rhombohedral MgMnTc2O6 (R3)
functional: r2SCAN+U, by a search for non-collinear orders
net moment with spins free to turn: 1.64 μB per formula unit

wurtzite MnO (P63mc)
functional: r2SCAN+U, by a search for non-collinear orders
net moment with spins free to turn: 0.00 μB per formula unit

YMnSi (P4/nmm)
functional: r2SCAN, by a search for non-collinear orders
net moment with spins free to turn: 0.00 μB per formula unit

monoclinic KFeS2 (C2/c)
functional: r2SCAN, by a search for non-collinear orders
net moment with spins free to turn: 0.00 μB per formula unit

Cs2CoCrS4 (C2/m)
functional: r2SCAN+rVV10, by a search for non-collinear orders
net moment with spins free to turn: 0.00 μB per formula unit

hexagonal SrCoOS (P63mc)
functional: r2SCAN, by a search for non-collinear orders
net moment with spins free to turn: 0.00 μB per formula unit

hexagonal MgMnVTe3 (P-6c2)
functional: r2SCAN+rVV10, by a search for non-collinear orders
net moment with spins free to turn: 0.00 μB per formula unit

rhombohedral LuMnFeO4 (R3m)
functional: r2SCAN+U, by a search for non-collinear orders
net moment with spins free to turn: 0.00 μB per formula unit

triclinic Li3Mn2Fe3O8 (P1)
functional: r2SCAN, by a search for non-collinear orders
net moment with spins free to turn: 1.43 μB per formula unit

hexagonal NbMnP (P-62m)
functional: r2SCAN, by a search for non-collinear orders
net moment with spins free to turn: 0.00 μB per formula unit

trigonal NaMnOF (P3m1)
functional: r2SCAN+U, by a search for non-collinear orders
net moment with spins free to turn: 0.00 μB per formula unit

trigonal NaOsMoO6 (P3)
functional: r2SCAN+U, by a search for non-collinear orders
net moment with spins free to turn: 0.00 μB per formula unit